Formula; Case; Theory; Result
chlorinated monoclinic HfO2(-111), with 2.3 terminal Cl and 6.9 bridging Cl per nm²; recoil ejection of O from the surface, kick 25° from the outward normal at a random open azimuth to the O atom, which has 3 O-Hf bonds to the surface and lies 2.20 Å below the highest atom, 1.31 nm² cell at 0 K, one trajectory after a recoil of 11.75 eV; r2SCAN molecular dynamics; "force on oxygen directed back towards the surface at 5.37 fs 4.36 eV/Å; force on oxygen directed back towards the surface at 10.55 fs 7.79 eV/Å; force on oxygen directed back towards the surface at 17.28 fs 3.37 eV/Å; force on oxygen directed back towards the surface at 27.72 fs 1.79 eV/Å; force on oxygen directed back towards the surface at 42.41 fs 0.34 eV/Å; force on oxygen directed back towards the surface at 54.99 fs 0.13 eV/Å"
(101) face of α-cristobalite SiO2 with 4.9 OCH3 per square nanometre; recoil ejection of O from the surface, kick along the outward normal to the O atom, which has 2 O-Si bonds to the surface and lies 3.31 Å below the highest atom, 1.63 nm² cell at 0 K, one trajectory after a recoil of 12.02 eV; r2SCAN molecular dynamics; "force on oxygen directed back towards the surface at 4.59 fs 6.31 eV/Å; force on oxygen directed back towards the surface at 9.95 fs 8.10 eV/Å; force on oxygen directed back towards the surface at 17.44 fs 4.62 eV/Å; force on oxygen directed back towards the surface at 26.44 fs 1.61 eV/Å; force on oxygen directed back towards the surface at 39.94 fs 0.86 eV/Å; force on oxygen directed back towards the surface at 56.44 fs 0.45 eV/Å"